First-principles data

With r2SCAN+rVV10, we obtain for the band of the O-H stretch of hydrogen-bonded OH2 bonded to La (one mode per cell) at the reacting site after the step La-O-H* + Hf(NMe2)4 → La-O-Hf(NMe2)3* + HNMe2 (earlier: LaCp3 binds at O-H and loses Cp as CpH, then H2O replaces the grafted group's Cp with OH, releasing CpH (twice)) on Q³ α-cristobalite SiO2(101) surface (4.9 SiOH nm⁻²) (1.6 nm² surface cell) (remark: such values missed their lab check in r2SCAN+rVV10; other bonds also changed, which the equation doesn't show; the product may have lower forms) a harmonic vibrational frequency of 3189 cm-1 and a ν̃_harm with H replaced by ²H of 2320 cm-1.